Calculations on rhombohedral In2PAs(11-20) surface [R3m] (10.6-Å-thick slab) with MACE-MPA-0 (machine-learned potential) yield a surface energy of 0.51 J/m².